Compound, Space group, System, Functional, Result, experiment
Ca4Na6O26S6, No. 1, -, r2SCAN meta-GGA, density 2.84 g/cm3; decomposition energy (negative if stable) 16 meV/atom; cohesive energy (E_coh) 4.68 eV/atom, -
GeKSe3Sr3, No. 111, spin polarization neglected, r2SCAN meta-GGA, density 4.02 g/cm3; cohesive energy (E_coh) 3.99 eV/atom, -
SbSc3Te, No. 129, -, r2SCAN meta-GGA, density 5.30 g/cm3; decomposition energy (negative if stable) 19 meV/atom; cohesive energy (E_coh) 4.44 eV/atom; density of states at the Fermi energy 0.67 per eV per atom, -
F7SbTl2, No. 2, -, r2SCAN meta-GGA, density 6.06 g/cm3; decomposition energy (negative if stable) -2 meV/atom; cohesive energy (E_coh) 3.64 eV/atom, -
Te2Ti, No. 186, -, r²SCAN+rVV10, density 6.03 g/cm3; decomposition energy (negative if stable) 7 meV/atom; cohesive energy (E_coh) 4.13 eV/atom; density of states at the Fermi energy 0.45 per eV per atom, "Te2Ti (P-3m1): density = 6.28 g/cm³, cohesive energy = 3.84 eV per atom (heats of formation)"
In2GaO4, Fd-3m, -, r2SCAN meta-GGA, density 6.65 g/cm3; decomposition energy (negative if stable) 212 meV/atom; cohesive energy (E_coh) 4.35 eV/atom; density of states at the Fermi energy 0.19 per eV per atom, -
LiCuAl2S4, I-4, -, r2SCAN meta-GGA, density 2.77 g/cm3; decomposition energy (negative if stable) 6 meV/atom; cohesive energy (E_coh) 4.27 eV/atom, -
Be5N4Ti, No. 194, -, r2SCAN meta-GGA, density 3.45 g/cm3; decomposition energy (negative if stable) 152 meV/atom; cohesive energy (E_coh) 5.44 eV/atom, -
Zr24RuW7N48, Cm, -, r2SCAN meta-GGA, density 7.09 g/cm3; cohesive energy (E_coh) 6.70 eV/atom, -
Cs3VSe4, Pnma, -, r²SCAN+rVV10, density 4.29 g/cm3; decomposition energy (negative if stable) -71 meV/atom; cohesive energy (E_coh) 3.58 eV/atom, -
Al2AsSb, No. 115, -, r²SCAN+rVV10, density 4.04 g/cm3; decomposition energy (negative if stable) 24 meV/atom; cohesive energy (E_coh) 3.73 eV/atom, -
brannerite-type MnO6V2, -, -, r²SCAN+U, density 4.13 g/cm3; decomposition energy (negative if stable) -17 meV/atom, -